RPBE on r2SCAN geometries predicts that a substitutional Sc impurity at the Si site ($\mathrm{Sc_{Si}}$) in orthorhombic SiTi (Pnma) (remark: not checked against measurements) has a solution energy (against bulk Sc and bulk Si) of 3.33 eV.
r2SCAN+rVV10 on rescaled r2SCAN geometries gives the V_Ni–I complex in orthorhombic NiSi (Pnma) (5 Ni and 4 Si around I, one Si hop giving V_Si + Si_Ni, vacancy E$_f$ included, I uptake from HI with H$_2$ evolution, removed Ni relative to its elemental phase) (remark: not checked against measurements) a solution energy (without zero-point energy) of 6.63 eV and a solution energy (with zero-point energy from r2SCAN) of 6.65 eV.
r2SCAN+rVV10 predicts that one H2 molecule in Y$_2$O$_3$ in the amorphous state (most favorable site in one cell, center to nearest glass atom 2.44 Å before insertion, shortest contact after insertion 2.10 Å for H–O) (remark: not checked against measurements; a learned potential made the glass; for the intact gas, which may also react with the glass) has a solution energy (from the free gas, negative if bound) of -0.06 eV and a zero-point correction to the solution energy of 0.14 eV.
r2SCAN meta-GGA predicts that a substitutional Rh impurity at the C site ($\mathrm{Rh_{C}}$) in trigonal CTa$_2$ (P-3m1) (remark: not checked against measurements) has a solution energy (against bulk Rh and diamond) of 6.47 eV.
r2SCAN+rVV10 on rescaled r2SCAN geometries predicts that P at a vacancy trap site in hexagonal Ti (P6$_3$/mmc) (vacancy creation plus P insertion beside 12 Ti, PH$_3$ dissociating to supply P and give off H$_2$) (remark: not checked against measurements) has a solution energy (without zero-point energy) of -2.01 eV and a solution energy (with zero-point energy from r2SCAN) of -2.22 eV.
r2SCAN on r2SCAN+rVV10 geometries gives one Ar atom in HfAl$_2$O$_5$ in the amorphous state (most favorable site in one cell, center to nearest glass atom 0.74 Å before insertion, shortest contact after insertion 2.59 Å for Ar–O) (remark: not checked against measurements; a learned potential made the glass; bonds of the glass change; counted from a lower form of the glass) a solution energy (from the free gas, negative if bound) of 2.24 eV.
RPBE on r2SCAN geometries predicts that Zn at an interstitial site ($\mathrm{Zn_{i}}$) in orthorhombic Si$_2$Ti (Cmcm) (remark: not checked against measurements) has a solution energy (against bulk Zn) of 3.55 eV.
r2SCAN+rVV10 on r2SCAN geometries gives an excess Ti atom in non-crystalline HfAl$_2$O$_5$ (+2 charge state, Fermi level at the middle of the gap, averaged over supercells using the most stable site in each) (remark: not checked against measurements; a learned potential made the glass; the glass settled further in some cells) a solution energy (against bulk Ti) of -1.55 eV and a solution energy (against a free Ti atom) of -6.43 eV.
r2SCAN meta-GGA predicts that La on a lattice site ($\mathrm{La_{Ta}}$) in cubic Ta (Im-3m) (remark: not checked against measurements) has a solution energy (against bulk La) of 2.39 eV.
DD-PBE0 on r2SCAN geometries gives an excess Ru atom in non-crystalline WO$_3$ (+4 charge state, Fermi level at the middle of the gap, averaged over supercells using the most stable site in each) (remark: not checked against measurements; a learned potential made the glass; the glass settled further in some cells) a solution energy (against a free Ru atom) of -8.07 eV.
PBEsol on r2SCAN geometries gives an excess W atom in non-crystalline Si$_2$N$_2$O (+3 charge state, Fermi level at the middle of the gap, averaged over supercells using the most stable site in each) (remark: not checked against measurements; a learned potential made the glass; the guest binds to a flaw of the glass in some cells; this method may prefer other sites) a solution energy (against bulk W) of 6.86 eV and a solution energy (against a free W atom) of -2.28 eV.
RPBE on r2SCAN geometries gives Pd at an interstitial site ($\mathrm{Pd_{i}}$) in tetragonal IrO$_2$ (P4$_2$/mnm) (remark: not checked against measurements) a solution energy (against bulk Pd) of 5.26 eV.
HSE06 on r2SCAN geometries predicts that an extra La atom in amorphous Si4O5N2 (charge 0, mean over cells' lowest sites) (remark: not checked against measurements; a learned potential made the glass; charge or spin leaves the guest in some cells) has a solution energy (against a free La atom) of -5.12 eV.
r2SCAN meta-GGA predicts that an excess Au atom in non-crystalline Si$_3$N$_4$ (+2 charge state, Fermi level at the middle of the gap, averaged over supercells using the most stable site in each) (remark: not checked against measurements; a learned potential made the glass; charge or spin leaves the guest in some cells; the guest binds to a flaw of the glass in some cells) has a solution energy (against bulk Au) of 4.28 eV and a solution energy (against a free Au atom) of 0.85 eV.
r2SCAN meta-GGA predicts that Pd at an interstitial site ($\mathrm{Pd_{i}}$) in hexagonal AlNTi$_2$ (P6$_3$/mmc) (remark: not checked against measurements) has a solution energy (against bulk Pd) of 0.73 eV.
RPBE on r2SCAN geometries gives a substitutional Cd impurity at the Nb site ($\mathrm{Cd_{Nb}}$) in tetragonal Al$_3$Nb (I4/mmm) (remark: not checked against measurements) a solution energy (against bulk Cd and bulk Nb) of 3.37 eV.